Calculated properties

Task: estimate the PBEsol result for ordered NaTa₀.₅Nb₀.₅O₃ (P4/mmm, #123) (-4.5% uniaxial deformation along [100], cell otherwise fixed) (remark: doubtful).
Answer: m_e* 0.38 m0

Q: What does GLLB-SC give for ordered Mg₀.₅Cd₀.₅Sn₀.₅Ge₀.₅O₃ (R3, #146) ((0001) in-plane biaxial strain of -3%)?
A: The m_e* is 0.30 m0.

Task: estimate the PBE+D3(BJ) result for ordered InSe₀.₇₅S₀.₂₅ (P3̄m1, #164) (P3̄m1 site ordering, fraction of unlike pairs = 17%).
Answer: m_e* 0.09 m0

Task: estimate the PBE result for NaLiTa2O6 (R3) (-1% biaxial strain in the (10-10) plane) (remark: doubtful).
Answer: m_e* 0.91 m0

Q: What does mBJ give for LaScO₃ (P3m1, #156) (remark: doubtful)?
A: The m_e* is 1.48 m0.

Q: What does r²SCAN give for an atomically thin sheet of Ge₂PBr (remark: doubtful: the k-points may have missed a band edge, or a crossing of bands)?
A: The m_e* is 0.22 m0.

Task: estimate the r²SCAN result for ordered Sc₁.₅Al₁.₅YN₄ (Cm, #8) ((010) in-plane biaxial strain of -2.4%).
Answer: m_e* 0.42 m0

Q: What does PBE+D3(BJ) give for ordered Si₀.₅Ge₁.₅N₂O (P1, #1)?
A: The m_e* is 0.39 m0.

Task: estimate the PBEsol result for tetragonal Ruddlesden-Popper Sr₃Hf₂O₇ (uniaxial strain ∥ [110]: +2%).
Answer: m_e* 0.50 m0

Q: What does LDA give for Pb2SnMg2S5 (R3m) (remark: doubtful: the gap is so narrow that the bands may be inverted)?
A: The m_e* is 0.29 m0.

Task: estimate the PBE result for Ge₂OF₅ (C2/m, #12).
Answer: m_e* 0.58 m0

Q: What does PBE give for ordered Ge₀.₂₅Si₀.₇₅ (Pmm2, #25) (remark: doubtful)?
A: The m_e* is 0.33 m0.

Q: What does PBE give for HfZr2TiO8 (I-4) (+2% uniaxial strain along [001])?
A: The m_e* is 2.90 m0.

Q: What does LDA give for TiSi₃O₈ (C2/m, #12)?
A: The m_e* is 2.32 m0.

Q: What does PBEsol give for In₂Ga₃AlP₆ (P3m1, #156)?
A: The m_e* is 0.17 m0.

Task: estimate the r²SCAN+D4 result for Al4As3Sb (Cm).
Answer: m_e* 0.25 m0

Task: estimate the PBEsol result for ilmenite NaBiO₃ (R3̄, #148).
Answer: m_e* 0.35 m0

Q: What does PBE give for MgGa2N2 (R-3m)?
A: The m_e* is 0.16 m0.

Task: estimate the rev-vdW-DF2 result for BeLa₂Sb₂Te (P6̄m2, #187) (under an applied pressure of 1.5 GPa).
Answer: m_e* 0.49 m0

Q: What does PBEsol give for a sheet of Sn6MgZnO8 (+4% biaxial strain in its plane)?
A: The m_e* is 0.46 m0.

Task: estimate the PBEsol result for lithium niobate-type ZnGeO₃ ((0001) in-plane biaxial strain of -2%).
Answer: m_e* 0.24 m0

Task: estimate the GLLB-SC result for Al₂Se₃ (R3, #146) ((0001) in-plane biaxial strain of +2.25%).
Answer: m_e* 0.21 m0

Task: estimate the rSCAN result for ordered MgGe₀.₅Si₀.₅N₂ (Pc, #7) (uniaxial strain ∥ [100]: -1%).
Answer: m_e* 0.32 m0

Q: What does PBE give for CuIO₃ (P6₃, #173)?
A: The m_e* is 0.77 m0.